Simulation summary

compound, case, theory, average distance between the defect N and its 3 neighbouring Ga atoms in a supercell of 64 lattice sites sampled at a single k-point [Å]
AsGa, "nitrogen-tin pair (NAs–SnGa), defect charge 0, point group C3v", HSE06 at r²SCAN's lattice, 2.032